Simulation summary

[r2SCAN] rhombohedral Ba2Ca(BO3)2 (R-3m, rhombohedral): optical permittivity ε_opt = 3.24, frequency of the softest optical mode at the Brillouin-zone center = 39 cm-1, top of the phonon spectrum at Γ with the LO–TO correction applied = 1334 cm-1
[r2SCAN] RbNbMoO6 (Ima2): optical permittivity ε_opt = 4.75, wavenumber of the softest optical phonon = -231 cm-1, top of the phonon spectrum at Γ with the LO–TO correction applied = 928 cm-1, maximum refractive index n over all polarization directions = 2.30, largest principal value of Z*(Mo) = 12.39 e
[r2SCAN] trigonal TlLuW2O8 (P-3m1, trigonal): optical permittivity ε_opt = 3.10, frequency of the softest optical mode at the Brillouin-zone center = 21 cm-1, top of the phonon spectrum at Γ with the LO–TO correction applied = 1005 cm-1
[r2SCAN] rhombohedral Na3YCl6 (R-3, rhombohedral): optical permittivity ε_opt = 2.56